Simulation summary

compound; space group; system; theory; result
Ca2ZrCrC2N2; P63/mmc; -; r2SCAN; magnetic moment 0.00 μB/atom
Fe3Rh4Ga; P42/mmc; -; r2SCAN; bulk modulus 215 GPa
InAlSi2S6; P1; -; r2SCAN; formation energy -0.84 eV/atom
La2ZnNiS6; P-1; -; r2SCAN+rVV10; "largest atomic moment 1.36 μB; magnetisation 0.00 T; lead of parallel spins over the best other order -78 meV per magnetic atom"
BaFeRuGe2; I-4m2; double counting: fixed, bands: r2scan, kelvin: 600; r2SCAN+DMFT at 600 K with a fixed double counting, paramagnetic; "paramagnet's gap by DMFT 0.0 eV; paramagnet's largest lasting local moment along one axis by DMFT 1.80 μB"
Ba3SrTa2Mo2O12; Pn-3m; -; r2SCAN; "shear modulus 98 GPa; Young's modulus 247 GPa"
Nb15Al3Sn2(0 0 1) surface; P-4m2; -; r2SCAN; surface energy 2.01 J/m2
Mg19SiN10S2; P63/mmc; -; r2SCAN; volume 13.9 Å³/atom